formula, system, functional, remark, interplanar spacing across the van der Waals gap between layers 1 and 2 from the bottom [Å], interplanar spacing across the van der Waals gap between layers 2 and 3 from the bottom [Å], interplanar spacing across the van der Waals gap between layers 3 and 4 from the bottom [Å], interplanar spacing across the van der Waals gap between layers 4 and 5 from the bottom [Å], interplanar spacing across the van der Waals gap between layers 5 and 6 from the bottom [Å]
a 6-layer stack of WSe2 in AbA BcB CaC AbA CaC BcB stacking, "sites lettered from the bottom, anions in capitals", optB86b-vdW, not checked against measurements; sensitive to the choice of valence shells, 3.197, 3.197, 3.198, 3.197, 3.197